DFT results

We ran r²SCAN on the VPt₂/6H-SiC(0001̄) interface and found that its interface energy is 1.10 J/m².
When monolayer tin disulfide stacked on monolayer PtSSe is calculated with r2SCAN+rVV10 with HSE06 band edges (remark: this method failed a lab check: barrier for holes), the hole barrier from the lower sheet into the upper is 1.385 eV.
We ran r2SCAN+rVV10 with HSE06 band edges on cubic LiZn(110) on a tetragonal cadmium tin phosphide (110) substrate (remark: this method failed a lab check: a barrier's change between two metals on one substrate) and found that its electron barrier is 0.16 eV and its hole barrier is 1.04 eV.
We ran r2SCAN with HSE06 band edges on Cr3Re on amorphous SiO2 (remark: a learned potential made the glass; doubtful) and found that its hole barrier is 5.195 eV.
When Ca on amorphous Al2O3 is calculated with r²SCAN (remark: a learned potential made the glass), the work function of the parted electrode is 2.807 eV.
When Fm-3m NiSi2(111) on P21/c HfO2(10-1) is calculated with r2SCAN+rVV10, the shortest distance across is 1.67 Å and the interface dipole is 0.87 eV.
When the scandium monosilicide/silicon(100) interface, with segregated O is calculated with r2SCAN with HSE06 band edges (remark: this method failed its lab check), the electron barrier is 0.27 eV and the hole barrier is 0.85 eV.
When cubic SmRh(110) on a cubic aluminum arsenide (110) substrate is calculated with r2SCAN+rVV10 with HSE06 band edges (remark: this method failed a lab check: a barrier's change between two metals on one substrate; 4f levels left out), the electron barrier is 0.60 eV and the hole barrier is 1.38 eV.